Boltzmann equation in r2SCAN gives ordered Mg0.75Zn0.25Te [No. 215] a share of the lattice thermal conductivity that is tunnelling between modes at 300 K by the Boltzmann equation in r2SCAN of 0.98 %, a ratio of the best direction's lattice thermal conductivity to the worst's at 300 K by the Boltzmann equation in r2SCAN of 1.00, a lattice thermal conductivity in r2SCAN at 300 K in the worst direction of 11.65 W/(m K), a mean width of the phonons, as a share of their frequency, at 300 K by the Boltzmann equation in r2SCAN of 0.92 % and a mean lattice thermal conductivity at 300 K by the Boltzmann equation in r2SCAN of 11.65 W/(m K).

Boltzmann equation in r2SCAN gives BaY2Te4 [Pnma] a share of the lattice thermal conductivity that is tunnelling between modes at 300 K by the Boltzmann equation in r2SCAN of 10.95 %, a ratio of the best direction's lattice thermal conductivity to the worst's at 300 K by the Boltzmann equation in r2SCAN of 2.39, a lattice thermal conductivity in r2SCAN at 300 K in the worst direction of 1.06 W/(m K), a mean width of the phonons, as a share of their frequency, at 300 K by the Boltzmann equation in r2SCAN of 1.40 % and a mean lattice thermal conductivity at 300 K by the Boltzmann equation in r2SCAN of 1.62 W/(m K).